Simulation summary

Formula	Symmetry	Case	Theory	Result
Hg₄PbSe₄Te	I4̄m2	-	evGW0@r2SCAN	calculated minimum direct band gap 0.321 eV
Pd₄Ba₄Te₃Se	Imm2	+3% (010) biaxial strain	PBEsol	minimum optical phonon frequency ω_min at the Γ point (imaginary modes negative) 43.58 cm⁻¹
TaNiCo4	F-43m	-	optB86b-vdW	E_form -0.1 eV per atom
Ba2CaTaSe6	C2/m	-	r2SCAN+D3(BJ)-ATM	calculated VBM–CBM gap 0.0 eV
β-ZrBaF₆	-	-	HSE06	minimum optical phonon frequency ω_min at the Γ point (imaginary modes negative) 37.99 cm⁻¹
AgAuMgSr	R3m	-	PBEsol	room-temperature resistivity 10 micro-ohm cm
RuNbZr	I4mm	-	mBEEF	cell volume per atom 17 Å3/atom
AuNiTa₂	P4mm	-	revTPSS	calculated VBM–CBM gap 0.0 eV
CdPbAg₂Cl₆	R3	-	SOGGA	relative permittivity ε_r (electronic contribution, averaged over directions) 4.397; direction-averaged n(0) 2.097; signed birefringence (n_ε − n_ω) -0.024
ZnSeSC₂O₆F₆	R3	-	HSE06+D3(BJ)	bulk modulus B 13 GPa
HgMgGe₂As₄	I4̄	[001] axis strained uniaxially by +2.4%	r2SCAN	minimum optical phonon frequency ω_min at the Γ point (imaginary modes negative) 42.94 cm⁻¹
CuScW2O8	C2/c	-	r2SCAN	highest zone-center phonon frequency of the computed cell 873.6 cm⁻¹